Simulation summary

Al4Ga3P6As in R3m, neutral V_Ga defect (next to 3 As and 1 P), 56-site supercell by DFT-r2SCAN (remark: doubtful: the moment doesn't fit the electron count, so bands are partly filled on this k-mesh) => calculated widest gap in the density of states around EF 0.809 eV, calculated E_gap (HOMO-LUMO) 0.000 eV